Relaxed structures from a DFT study of an As vacancy near the interface of Al2O3 on In-terminated InAs(001)

They can include metastable forms and reference structures, such as a clean host or a free molecule. Learned potentials proposed many of the starting structures, and made any amorphous part.

A periodic cell (Al62As39H2In48O104, net moment 1 μB), relaxed in r2SCAN:
255
Lattice="12.2171 0 0 0 12.2171 0 -0.1269 -0.2775 28.9809" pbc="T T T"
In 3.291 5.447 0.018
O 10.139 10.033 -0.003
In 2.693 0.175 0.327
In 6.311 8.742 0.498
In 11.942 9.039 0.473
In 6.165 2.979 0.597
In 8.953 6.136 0.555
In 9.221 11.847 0.625
As 1.389 4.193 1.44
As 4.446 7.321 1.64
As 1.457 10.574 1.778
As 10.736 1.335 1.902
As 4.411 1.487 1.864
As 7.405 10.601 1.988
As 7.551 4.568 2.115
As 10.646 7.419 2.067
In 0.095 5.815 3.235
In 3.006 8.965 3.208
In 2.862 3.012 3.328
In 9.158 2.924 3.368
In 9.058 9.043 3.395
In 0.027 12.065 3.445
In 5.899 12.147 3.441
In 5.907 6.037 3.479
As 1.515 7.447 4.811
As 1.494 1.42 4.943
As 7.559 1.407 4.882
As 10.722 4.422 4.863
As 4.396 4.461 4.944
As 7.517 7.546 4.93
As 4.447 10.49 4.875
As 10.63 10.553 4.908
In 9.148 5.995 6.315
In 5.989 2.918 6.394
In 12.175 8.97 6.369
In 2.994 12.06 6.429
In 9.061 12.056 6.416
In 12.18 2.939 6.452
In 2.956 6.019 6.515
In 6.03 9.065 6.463
As 10.639 1.375 7.933
As 7.547 4.518 7.863
As 10.626 7.471 7.912
As 1.442 10.547 7.924
As 4.512 1.373 7.969
As 1.416 4.466 8.016
As 4.561 7.51 8.004
As 7.55 10.572 8.013
In 8.826 2.716 9.223
In 2.928 2.882 9.483
In 9.079 8.952 9.464
In 3.038 9.096 9.458
In 12.152 12.065 9.496
In 11.958 5.852 9.584
In 6.068 5.959 9.552
In 6.019 12.093 9.557
As 1.498 7.447 10.805
As 4.518 4.361 10.993
As 10.627 10.505 10.955
As 7.574 1.437 11.098
As 1.246 1.543 11.051
As 7.744 7.314 11.079
As 4.478 10.613 11.098
In 0.074 8.98 12.344
In 2.938 5.944 12.402
In 11.698 3.169 12.491
In 9.453 5.653 12.535
In 6.098 8.936 12.505
In 9.186 12.078 12.512
In 2.875 0.051 12.565
In 6.02 2.956 12.67
As 1.406 4.402 13.929
As 4.402 7.486 13.905
As 10.873 7.456 13.867
As 7.512 10.648 13.921
As 1.418 10.57 13.97
As 10.694 1.259 14.192
As 4.461 1.393 14.206
As 7.54 4.532 14.176
In 9.214 9.104 15.13
In 8.758 2.539 15.362
In 3.167 3.286 15.508
In 0.044 5.937 15.524
In 2.94 9.129 15.519
In 5.756 5.982 15.625
H 8.247 7.678 15.621
In 11.995 11.65 15.72
In 5.883 11.859 15.714
O 7.176 1.304 16.01
O 4.743 10.077 16.121
O 10.997 9.854 16.239
O 4.007 5.004 16.493
O 10.924 5.119 16.759
O 6.395 7.537 16.915
O 1.402 6.71 16.991
O 3.781 7.697 17.142
O 1.174 0.066 17.22
Al 5.173 8.753 17.216
O 2.376 2.615 17.329
O 8.299 9.79 17.261
O 8.91 2.645 17.415
O 1.742 9.623 17.47
Al 3.041 6.093 17.57
O 9.741 7.71 17.592
Al 7.956 8.052 17.59
Al 9.805 5.933 17.733
Al 7.246 1.346 17.779
O 11.448 1.781 17.793
O 8.154 5.325 17.788
Al 10.731 9.178 17.841
O 5.996 0.067 17.946
Al 0.917 1.679 17.918
Al 1.331 8.07 18.129
O 8.647 0.448 18.449
Al 1.846 11.139 18.381
Al 8.662 10.94 18.521
Al 8.202 3.773 18.556
O 5.701 9.617 18.612
Al 9.968 1.745 18.704
O 6.709 2.785 18.734
O 10.429 10.659 18.783
O 2.615 4.877 18.947
O 11.994 8.454 18.909
O 3.414 11.467 18.927
Al 2.931 3.135 18.951
Al 5.09 11.229 18.999
O 2.416 7.363 19.321
O 7.562 7.698 19.319
O 5.517 5.129 19.432
O 10.008 5.877 19.48
O 1.588 2.127 19.584
O 9.195 3.041 19.852
Al 6.37 6.507 19.911
O 0.774 11.526 19.875
O 8.036 10.216 19.955
O 4.22 2.644 20.086
Al 5.789 3.541 20.051
Al 11.181 11.512 20.142
Al 6.567 9.161 20.201
O 10.602 0.936 20.303
O 0.226 6.182 20.335
Al 1.942 5.707 20.415
O 5.265 7.826 20.364
O 11.539 3.394 20.48
Al 11.127 5.042 20.532
Al 3.555 7.92 20.548
Al 11.639 7.827 20.564
Al 9.063 6.617 20.836
O 5.543 10.789 20.77
Al 0.832 2.801 21.027
O 9.894 8.162 20.955
O 2.976 9.428 21.24
O 7.461 6.081 21.256
Al 1.53 -0.055 21.406
Al 10.088 2.401 21.357
Al 8.927 9.738 21.432
O 3.095 6.514 21.503
O 10.606 10.539 21.519
O 3.287 0.093 21.62
Al 4.218 1.653 21.643
O 6.688 3.59 21.58
O 1.717 4.233 21.562
O 5.917 1.094 21.662
O 10.114 5.529 21.874
O 7.354 8.813 21.939
Al 4.083 10.663 21.932
O 0.303 8.285 21.963
O 0.826 1.408 22.097
Al 6.595 11.746 22.243
O 8.764 1.685 22.343
O 8.275 11.175 22.346
Al 1.66 9.344 22.512
O 0.846 10.942 22.463
Al 7.069 2.184 22.608
Al 7.085 5.154 22.724
O 3.821 2.713 22.936
O 10.978 2.985 22.93
O 5.279 5.178 23
Al 4.034 6.42 22.966
Al 11.421 10.774 23.093
O 4.826 7.931 23.169
O 5.361 10.945 23.178
Al 1.508 4.584 23.345
Al 8.98 0.212 23.444
O 0.136 5.62 23.405
Al 6.54 8.165 23.391
O 10.853 0.227 23.499
O 8.462 4.343 23.52
Al 12.071 1.709 23.643
Al 10.449 4.964 23.583
O 3.016 10.406 23.603
O 7.157 0.59 23.791
Al 0.022 7.436 23.791
O 1.796 8.234 23.842
Al 4.786 3.742 23.919
O 2.845 5.578 24.041
O 7.233 6.629 23.978
O 6.336 2.86 24.186
O 11.497 9.381 24.172
O 1.076 3.147 24.268
O 10.477 6.739 24.292
Al 4.264 11.326 24.453
O 8.943 11.354 24.949
O 6.582 9.093 24.971
O 4.491 0.702 25.062
Al 8.349 3.637 25.126
Al 2.684 9.181 25.065
O 0.642 0.905 25.231
Al 6.492 1.295 25.334
O 10.081 4.151 25.336
Al 7.499 10.483 25.534
O 4.508 4.527 25.553
Al 3.41 5.956 25.723
O 0.375 7.526 25.685
Al 7.333 6.413 25.769
O 3.578 7.757 25.778
O 4.222 10.164 25.786
O 8.181 2.019 25.9
Al 1.32 2.468 25.871
Al 11.998 9.28 25.895
Al 10.467 6.911 26.023
O 1.45 10.153 26.006
O 7.268 4.635 26.162
Al 5.216 8.445 26.176
O 6.459 11.748 26.225
O 11.401 10.927 26.413
Al 0.697 11.786 26.408
O 8.762 7.121 26.491
Al 9.72 11.189 26.545
Al 4.107 1.404 26.639
O 5.856 6.875 26.553
O 5.653 2.255 26.723
O 2.77 2.396 26.744
Al 5.677 4.055 26.774
Al 10.91 4.043 26.867
O 10.749 8.448 26.945
O 8.442 9.979 26.928
O 0.185 3.129 27.017
O 2.299 5.651 27.06
O 11.411 5.723 27.069
Al 5.124 10.988 27.12
Al 0.768 6.606 27.166
Al 8.735 1.798 27.605
O 9.535 0.232 27.701
O 5.522 9.406 27.726
O 4.055 -0.019 27.751
Al 9.11 8.581 27.76
O 10.062 2.915 27.941
O 0.969 0.358 27.993
H 9.113 5.051 28.067
O 5.031 4.269 28.405
O 0.977 7.589 28.543
O 7.561 1.577 28.85
In 11.943 2.041 28.803
O 8.03 7.743 28.936

A periodic cell (Al62As39H2In48O104, charge -4, net moment 1 μB), relaxed in r2SCAN:
255
Lattice="12.2171 0 0 0 12.2171 0 -0.1269 -0.2775 28.9809" pbc="T T T"
In 3.289 5.514 0.061
In 2.576 0.446 0.335
In 6.332 8.812 0.546
In 11.988 9.111 0.584
In 6.163 3.105 0.709
In 8.987 6.202 0.664
In 9.321 11.834 0.699
As 1.362 4.302 1.476
As 4.446 7.406 1.668
As 1.49 10.701 1.803
As 10.727 1.44 1.914
As 4.439 1.549 1.914
As 7.425 10.672 2.019
As 7.558 4.674 2.214
As 10.651 7.527 2.166
In 2.851 3.081 3.345
In 0.11 5.907 3.336
In 2.992 9.063 3.256
In 5.943 0.032 3.503
In 9.154 2.982 3.456
In 9.056 9.149 3.514
In 0.011 12.157 3.471
In 5.883 6.136 3.557
As 10.723 4.491 4.937
As 1.509 7.562 4.879
As 4.462 10.583 4.898
As 1.468 1.516 4.981
As 7.564 1.493 4.976
As 4.358 4.536 4.967
As 7.519 7.62 4.992
As 10.611 10.71 4.982
In 9.11 6.031 6.427
In 12.141 9.087 6.406
In 5.969 3.018 6.453
In 6.034 9.159 6.51
In 2.983 12.15 6.459
In 9.11 0.028 6.581
In 12.13 2.967 6.573
In 2.931 6.084 6.561
As 7.521 4.531 7.914
As 10.625 7.578 7.927
As 4.501 1.443 8.006
As 4.54 7.598 8.004
As 1.424 10.643 7.954
As 7.566 10.663 8.034
As 1.405 4.541 8.071
As 10.534 1.601 8.171
In 12.096 -0.068 9.515
In 2.942 2.965 9.546
In 6.109 6.083 9.539
In 9.008 8.983 9.524
In 3.057 9.199 9.472
In 6.053 -0.038 9.593
In 12.005 6.017 9.62
In 9.021 3.297 9.763
As 1.606 7.529 10.821
As 4.603 4.399 11.006
As 10.642 10.51 10.988
As 1.337 1.489 11.083
As 7.592 1.47 11.092
As 7.776 7.31 11.14
As 4.535 10.64 11.095
In 10.325 5.022 11.653
In 3.009 5.959 12.402
In 0.049 8.903 12.385
In 6.123 8.915 12.45
In 9.15 12.083 12.517
In 2.926 -0.019 12.557
In 6.092 2.946 12.713
In 11.933 2.936 12.728
As 10.813 7.102 13.579
As 1.567 4.377 13.994
As 4.47 7.46 13.957
As 1.438 10.513 13.964
As 7.592 10.535 13.959
As 7.648 4.601 14.081
As 4.503 1.323 14.202
As 10.669 1.151 14.307
In 9.345 8.83 14.891
In 8.714 2.573 15.323
In 3.281 3.228 15.523
In 0.028 5.888 15.453
In 2.972 9.082 15.498
In 5.858 5.854 15.607
H 8.241 7.639 15.634
In 11.988 11.519 15.702
In 5.924 11.794 15.651
O 7.194 1.253 15.996
O 11.013 9.681 16.139
O 4.756 10.031 16.165
O 4.072 4.956 16.533
O 11.029 4.994 16.784
O 1.409 6.697 16.946
O 6.418 7.464 16.948
O 1.161 0.036 17.225
Al 5.2 8.684 17.223
O 2.408 2.582 17.339
O 3.794 7.659 17.26
O 8.906 2.587 17.409
O 8.552 9.633 17.403
Al 3.04 6.053 17.498
O 9.773 7.532 17.512
O 1.735 9.595 17.46
Al 8.014 7.915 17.559
O 8.171 5.247 17.738
Al 9.85 5.794 17.692
Al 10.545 9.144 17.749
Al 7.259 1.303 17.752
O 6.017 0.027 17.938
Al 0.936 1.659 17.902
O 11.472 1.805 17.851
Al 1.252 8.051 18.087
Al 1.854 11.104 18.361
O 8.645 0.415 18.471
Al 8.194 3.717 18.54
O 5.793 9.587 18.586
Al 8.703 10.916 18.563
Al 9.97 1.716 18.698
O 6.703 2.735 18.727
O 10.48 10.679 18.738
O 11.893 8.429 18.833
Al 2.93 3.149 18.944
O 2.603 4.895 18.932
O 3.43 11.396 18.92
Al 5.111 11.178 18.96
O 7.619 7.612 19.341
O 5.523 5.084 19.423
O 2.272 7.402 19.377
O 9.959 5.798 19.46
O 1.595 2.132 19.585
O 9.178 2.998 19.853
Al 6.342 6.477 19.899
O 0.797 11.512 19.875
Al 5.794 3.502 20.04
O 8.045 10.203 19.986
O 4.214 2.631 20.082
Al 11.205 11.494 20.112
Al 6.582 9.135 20.194
O 10.602 0.907 20.313
O 0.165 6.16 20.327
O 5.247 7.814 20.309
Al 1.898 5.741 20.379
O 11.513 3.381 20.517
Al 11.611 7.825 20.497
Al 3.526 7.912 20.498
Al 11.073 5.023 20.55
Al 8.993 6.619 20.749
O 5.545 10.755 20.756
O 9.874 8.138 20.933
Al 0.828 2.805 21.01
O 2.979 9.42 21.219
O 7.413 6.063 21.265
Al 1.527 -0.055 21.399
Al 10.069 2.364 21.354
Al 8.933 9.707 21.444
O 1.697 4.248 21.541
O 3.102 6.496 21.466
O 10.604 10.519 21.486
O 3.284 0.08 21.609
Al 4.212 1.637 21.63
O 6.679 3.56 21.576
O 5.909 1.064 21.655
O 10.039 5.524 21.863
O 0.285 8.294 21.892
O 7.346 8.78 21.937
Al 4.082 10.645 21.915
O 0.81 1.406 22.078
Al 6.596 11.717 22.236
O 8.74 1.644 22.336
O 8.272 11.13 22.379
Al 1.64 9.328 22.454
O 0.842 10.939 22.457
Al 7.053 2.158 22.609
Al 7.06 5.13 22.723
O 3.808 2.694 22.921
O 10.923 2.96 22.942
Al 4.016 6.403 22.942
O 5.254 5.152 22.993
O 4.818 7.909 23.135
Al 11.408 10.758 23.059
O 5.358 10.92 23.166
Al 1.477 4.604 23.318
O 0.098 5.632 23.365
Al 6.523 8.143 23.391
Al 8.961 0.185 23.466
O 10.826 0.197 23.477
O 8.432 4.323 23.528
Al 12.043 1.702 23.614
Al 10.389 4.971 23.567
O 3.019 10.386 23.578
O 7.136 0.569 23.79
Al -0.014 7.443 23.763
O 1.775 8.218 23.779
Al 4.761 3.72 23.92
O 2.822 5.579 24.027
O 7.202 6.605 23.987
O 11.467 9.343 24.11
O 6.313 2.84 24.17
O 1.054 3.158 24.219
O 10.436 6.734 24.273
Al 4.261 11.298 24.446
O 4.462 0.68 25.032
O 6.547 9.085 24.965
Al 2.643 9.167 25.018
O 8.903 11.35 24.982
O 0.612 0.911 25.146
Al 8.332 3.633 25.143
Al 6.476 1.285 25.334
O 10.052 4.182 25.342
O 4.487 4.524 25.545
O 0.374 7.532 25.643
Al 7.459 10.473 25.551
Al 3.394 5.958 25.72
O 3.55 7.762 25.737
Al 1.297 2.464 25.818
Al 7.28 6.389 25.78
Al 11.948 9.265 25.849
O 4.185 10.159 25.792
O 8.172 2.009 25.89
O 1.395 10.145 25.91
Al 10.403 6.879 26.003
O 7.229 4.615 26.169
Al 5.175 8.453 26.184
O 6.41 11.737 26.226
O 11.343 10.924 26.322
Al 0.647 11.77 26.303
O 5.796 6.868 26.533
O 8.712 7.072 26.503
Al 4.081 1.382 26.614
Al 9.674 11.161 26.595
O 5.616 2.244 26.676
O 2.761 2.398 26.657
Al 5.637 4.026 26.784
O 10.68 8.443 26.842
Al 10.916 4.045 26.861
O 8.386 9.947 26.939
O 0.204 3.168 26.963
O 11.399 5.738 27.044
O 2.287 5.699 27.068
Al 0.743 6.643 27.148
Al 5.068 10.992 27.143
Al 8.726 1.82 27.62
O 9.432 0.209 27.732
O 5.494 9.407 27.731
O 4.019 0.003 27.757
O 0.917 0.332 27.844
Al 9.107 8.571 27.756
O 10.095 2.89 27.905
H 9.207 5.082 28.201
O 4.999 4.287 28.402
O 0.915 7.686 28.482
O 7.508 1.769 28.815
In 12.066 2.066 28.811
O 8.034 7.773 28.949
O 10.071 9.786 28.893

A periodic cell (Al62As39H2In48O104, charge -4, net moment 1 μB), relaxed in r2SCAN:
255
Lattice="12.2171 0 0 0 12.2171 0 -0.1269 -0.2775 28.9809" pbc="T T T"
In 3.297 5.466 0.031
In 2.66 0.239 0.334
In 8.97 6.173 0.635
In 6.317 8.796 0.551
In 11.966 9.034 0.569
In 6.162 3.067 0.695
In 9.319 11.807 0.687
As 1.378 4.233 1.448
As 4.446 7.354 1.651
As 1.469 10.612 1.809
As 10.754 1.371 1.922
As 4.402 1.52 1.879
As 7.419 10.653 2.004
As 7.573 4.627 2.191
As 10.634 7.468 2.16
In 0.071 5.821 3.329
In 2.998 8.987 3.264
In 9.174 2.945 3.448
In 2.843 3.04 3.359
In 5.91 -0.011 3.486
In 5.9 6.095 3.537
In 9.052 9.119 3.507
In 0.019 12.08 3.499
As 1.488 7.485 4.849
As 7.57 1.439 4.933
As 4.39 4.486 4.946
As 4.455 10.529 4.889
As 1.484 1.446 4.973
As 10.711 4.44 4.959
As 7.511 7.595 4.98
As 10.62 10.629 5.005
In 6.006 2.971 6.444
In 9.095 6.028 6.438
In 2.939 6.028 6.531
In 12.122 8.967 6.452
In 6.026 9.118 6.521
In 2.991 12.083 6.476
In 9.12 -0.005 6.575
In 12.157 2.901 6.568
As 7.55 4.486 7.916
As 1.415 10.571 7.945
As 4.554 1.374 7.978
As 1.449 4.472 8.028
As 10.688 7.4 8.02
As 4.509 7.56 8
As 7.581 10.617 8.03
As 10.527 1.59 8.166
In 12.123 -0.07 9.476
In 2.967 2.884 9.487
In 6.057 5.993 9.49
In 9.106 8.962 9.463
In 2.972 9.086 9.513
In 6.118 -0.042 9.613
In 9.272 3.546 9.806
In 11.82 5.489 9.762
As 1.421 7.349 10.738
As 7.691 1.588 11.004
As 4.549 4.375 11.007
As 7.67 7.388 11.047
As 10.631 10.542 10.963
As 4.495 10.637 11.046
As 1.326 1.505 11.056
In 9.251 5.382 12.277
In 0.026 8.896 12.293
In 11.798 3.317 12.353
In 2.926 5.954 12.381
In 2.896 -0.011 12.535
In 9.171 -0.04 12.481
In 6.076 8.985 12.453
In 6.048 2.874 12.647
As 10.782 7.247 13.68
As 4.422 7.485 13.889
As 1.375 10.519 13.92
As 7.583 10.608 13.896
As 1.487 4.382 13.978
As 4.483 1.31 14.206
As 10.764 1.31 14.16
As 7.481 4.491 14.22
In 9.299 8.98 14.982
In 8.781 2.506 15.33
In 2.953 9.129 15.424
In 3.231 3.233 15.49
In 0.01 5.909 15.467
In 5.739 5.945 15.604
In 11.944 11.626 15.645
H 8.254 7.686 15.681
In 5.953 11.791 15.66
O 7.218 1.25 16.017
O 4.721 10.063 16.142
O 11.001 9.775 16.189
O 4.029 4.955 16.528
O 10.917 5.149 16.783
O 6.361 7.52 16.919
O 1.378 6.67 16.991
O 1.138 0.058 17.204
O 3.736 7.662 17.192
Al 5.125 8.719 17.215
O 8.246 9.822 17.25
O 2.408 2.586 17.338
O 8.927 2.631 17.413
Al 3.017 6.041 17.515
Al 7.935 8.091 17.523
O 1.754 9.617 17.465
O 9.71 7.72 17.616
Al 9.79 5.952 17.748
Al 7.266 1.317 17.772
Al 10.732 9.161 17.8
Al 0.942 1.671 17.909
O 11.484 1.859 17.853
O 8.151 5.321 17.869
O 6.034 0.033 17.968
Al 1.353 8.056 18.096
Al 1.845 11.138 18.34
O 8.672 0.448 18.475
Al 8.651 10.937 18.504
Al 8.218 3.746 18.554
O 5.635 9.585 18.625
Al 9.985 1.751 18.702
O 6.73 2.756 18.74
O 10.426 10.642 18.752
Al 2.948 3.133 18.94
O 11.993 8.428 18.869
O 3.401 11.496 18.921
O 2.612 4.873 18.952
Al 5.075 11.217 18.978
O 7.546 7.723 19.281
O 5.515 5.109 19.438
O 2.36 7.376 19.372
O 10.043 5.904 19.495
O 1.617 2.122 19.604
O 9.225 3.05 19.863
Al 6.392 6.494 19.85
O 0.772 11.525 19.854
Al 5.804 3.525 20.037
O 8.026 10.224 19.952
O 4.239 2.63 20.074
Al 11.181 11.502 20.105
Al 6.564 9.141 20.17
O 10.612 0.925 20.308
Al 1.95 5.722 20.409
O 0.227 6.154 20.352
O 5.277 7.791 20.377
O 11.562 3.378 20.539
Al 11.129 5.019 20.534
Al 11.633 7.801 20.512
Al 3.565 7.907 20.53
Al 9.078 6.601 20.846
O 5.54 10.784 20.765
Al 0.879 2.812 21.042
O 9.891 8.152 20.959
O 7.471 6.059 21.217
O 2.995 9.423 21.22
Al 1.528 -0.042 21.373
Al 10.105 2.382 21.365
Al 8.927 9.726 21.41
O 3.117 6.505 21.504
O 10.601 10.537 21.486
O 3.287 0.091 21.605
Al 4.231 1.638 21.619
O 6.7 3.566 21.569
O 1.746 4.249 21.585
O 5.929 1.074 21.654
O 10.113 5.498 21.88
O 0.285 8.296 21.906
O 7.355 8.8 21.922
Al 4.082 10.661 21.923
O 0.831 1.41 22.103
Al 6.599 11.717 22.22
O 8.771 1.659 22.337
Al 1.642 9.337 22.441
O 0.846 10.944 22.428
O 8.28 11.146 22.355
Al 7.079 2.161 22.604
Al 7.089 5.125 22.684
O 3.834 2.694 22.91
O 10.959 2.978 22.974
O 5.293 5.15 23.001
Al 4.054 6.403 22.962
Al 11.42 10.768 23.054
O 4.832 7.916 23.196
O 5.367 10.928 23.17
Al 8.981 0.187 23.449
Al 1.552 4.618 23.373
O 0.157 5.629 23.418
Al 6.546 8.149 23.366
O 10.851 0.21 23.484
O 8.448 4.314 23.512
Al 12.074 1.707 23.646
Al 10.46 4.945 23.585
O 3.013 10.418 23.58
O 7.162 0.565 23.783
Al 0.023 7.447 23.787
O 1.783 8.246 23.773
Al 4.789 3.708 23.916
O 7.247 6.608 23.924
O 2.898 5.604 24.078
O 11.48 9.38 24.132
O 6.34 2.826 24.172
O 1.111 3.157 24.255
O 10.469 6.729 24.27
Al 4.263 11.32 24.438
O 4.478 0.695 25.035
O 6.58 9.061 24.958
Al 2.615 9.201 25.025
O 8.934 11.336 24.962
Al 8.341 3.624 25.124
O 0.606 0.929 25.218
Al 6.498 1.269 25.327
O 10.06 4.181 25.345
Al 7.487 10.459 25.526
O 4.492 4.423 25.551
O 0.413 7.579 25.65
Al 7.242 6.365 25.707
Al 3.589 6.01 25.77
O 3.484 7.831 25.78
O 4.218 10.175 25.77
O 8.191 2.005 25.89
Al 1.329 2.479 25.864
Al 11.951 9.28 25.87
O 1.405 10.19 25.946
Al 10.369 6.87 25.996
Al 5.142 8.465 26.104
O 7.232 4.608 26.15
O 6.443 11.723 26.206
O 5.621 6.767 26.291
O 11.36 10.927 26.403
Al 0.653 11.797 26.388
O 8.655 7.075 26.457
Al 4.107 1.352 26.636
Al 9.68 11.17 26.584
O 5.653 2.191 26.703
O 2.765 2.334 26.746
Al 5.662 3.967 26.774
O 10.655 8.43 26.828
Al 10.927 4.058 26.863
O 8.396 9.96 26.935
O 0.216 3.181 26.993
O 11.429 5.749 27.003
O 2.37 5.709 27.051
Al 0.802 6.638 27.108
Al 5.125 10.951 27.124
Al 8.734 1.815 27.62
O 9.453 0.21 27.731
Al 9.087 8.567 27.749
O 5.53 9.342 27.679
O 4.063 -0.057 27.755
O 10.097 2.899 27.906
O 0.944 0.355 27.957
H 9.239 5.111 28.146
O 5.041 4.272 28.389
O 0.929 7.649 28.475
O 7.529 1.738 28.826
In 12.015 2.091 28.832
O 7.997 7.734 28.906
O 10.048 9.733 28.916
